{"compound": "unsupported (110) nanosheet comprising 8 cationic layers of orthorhombic Pca21-HfO2", "system": "polar axis c, with 1 × (O replaced by 2 Cl) on each face per 36 Å² cell", "method": "r2SCAN+rVV10", "remark": "not checked against measurements", "change from the bulk in the spacing between cation layers 1 and 2 (counted from the surface, mean of both faces) [%]": -4.1, "change from the bulk in the spacing between cation layers 2 and 3 (counted from the surface, mean of both faces) [%]": 1.5, "change from the bulk in the spacing between cation layers 3 and 4 (counted from the surface, mean of both faces) [%]": -0.2, "change from the bulk in the spacing between cation layers 4 and 5 (counted from the surface, mean of both faces) [%]": 0.1}
{"compound": "a free-standing (0001) film of 4 cation layers cut from wurtzite (P63mc) AlN", "system": "2×2 cell, with 3 × (F⁻ added on the positive face and H⁺ added on the negative face) per 33 Å² cell", "method": "r2SCAN+rVV10", "remark": "not checked against measurements", "change from the bulk in the spacing between cation layers 1 and 2 (counted from the polarization's positive face) [%]": 0.3, "change from the bulk in the spacing between cation layers 2 and 3 (counted from the polarization's positive face) [%]": 0.4, "change from the bulk in the spacing between cation layers 3 and 4 (counted from the polarization's positive face) [%]": 0.5}